Calculated properties

According to hybrid DFT (HSE06), Al on Sn's site next to Sb on Sn's site in rutile SnO2 [P42/mnm] has a net magnetic moment of the defect with charge +1 of 1 Bohr magnetons and a net magnetic moment of the defect with charge 0 of 0 Bohr magnetons.